Ru2NiAl2 [I4mm], +2.4% uniaxial strain along [001]
functional: HSE06 hybrid DFT
electronic density of states near the Fermi level (within about 0.2 eV): 0.493 states/eV per atom

IrPtAg$_{2}$Al$_{4}$ [#99], uniaxially strained by +3% along [100]
functional: r2SCAN meta-GGA
electronic density of states near the Fermi level (within about 0.2 eV): 0.287 states/eV per atom
E$_{strain}$: 3.861 meV/atom
uniaxial stress (tension positive): 1.703 GPa

WInO4 [Cmmm], -1% uniaxial strain along [010]
functional: r2SCAN meta-GGA
remark: doubtful: the average over energy may be far from the value at the Fermi level itself, and can even change the other way
electronic density of states near the Fermi level (within about 0.2 eV): 0.192 states/eV per atom

BaNiGe$_{2}$ [#63]
functional: r2SCAN meta-GGA
electronic density of states near the Fermi level (within about 0.2 eV): 0.612 states/eV per atom
isotropic shear modulus μ (Hill approximation): 35.59 GPa
Hill Young's modulus E$_{H}$: 91.05 GPa
Poisson's ratio ν$_{H}$ in the Hill approximation: 0.279
longitudinal sound velocity v$_{l}$ (polycrystalline): 4.224 km s⁻¹
transverse acoustic velocity v$_{T}$ in polycrystalline form: 2.338 km s⁻¹

gray arsenic [#166], pressurized to 2 GPa
functional: r2SCAN+D3(BJ)
electronic density of states near the Fermi level (within about 0.2 eV): 0.052 states/eV per atom

NiOBr [Pmmn]
functional: r2SCAN meta-GGA
electronic density of states near the Fermi level (within about 0.2 eV): 0.334 states/eV per atom
spin polarization ratio near the Fermi energy: 94.79 %
largest local spin magnetic moment μ$_{spin}$: 1.006 Bohr magnetons

Ba2ReNiO6 [Fm-3m]
functional: HSE06 hybrid DFT
electronic density of states near the Fermi level (within about 0.2 eV): 0.373 states/eV per atom
spin polarization ratio near the Fermi energy: 100 %
largest local spin magnetic moment μ$_{spin}$: 1.762 Bohr magnetons
experiment: Ba2ReNiO6 (six-layer hexagonal, P3m1): ordered moment = 1.6 μB (for Ni, along c, neutron powder diffraction)

IrPt2PdSi4 [Pm]
functional: r2SCAN meta-GGA
electronic density of states near the Fermi level (within about 0.2 eV): 0.218 states/eV per atom

Ti$_{2}$Ga [#63], +4.5% [001]/[100] shear strain
functional: DFT-LDA
remark: doubtful: the average over energy may be far from the value at the Fermi level itself, and can even change the other way
electronic density of states near the Fermi level (within about 0.2 eV): 1.052 states/eV per atom

In$_{4}$MnPd$_{5}$ [#123], same cell size and shape as Mg$_{4}$MnPd$_{5}$
functional: r2SCAN meta-GGA
remark: doubtful: two programs disagree under PBEsol
electronic density of states near the Fermi level (within about 0.2 eV): 0.347 states/eV per atom
largest local spin magnetic moment μ$_{spin}$: 4.100 Bohr magnetons

Ti$_{4}$MnAg$_{3}$ [#123]
functional: DFT-LDA
electronic density of states near the Fermi level (within about 0.2 eV): 1.004 states/eV per atom
largest local spin magnetic moment μ$_{spin}$: 0.000 Bohr magnetons

Pd$_{3}$S [#63]
functional: v2-sregTM
electronic density of states near the Fermi level (within about 0.2 eV): 0.383 states/eV per atom